SiBr3I adsorbed on the (110) facet of Mo3Si with Si as the terminating layer was studied in rev-vdW-DF2, where its smallest bond length between Br of the adsorbate and Mo of the surface equals 2.98 Å, its smallest bond length between I of the adsorbate and Mo of the surface equals 2.89 Å, its longest Br-Si bond length in the adsorbate equals 2.28 Å and its internal Si-I bond length of the adsorbate equals 2.55 Å. Within rev-vdW-DF2, HBr on Mo(111) is found to have a smallest bond length between Br of the adsorbate and Mo of the surface of 2.76 Å and an internal Br-H bond length of the adsorbate of 1.48 Å.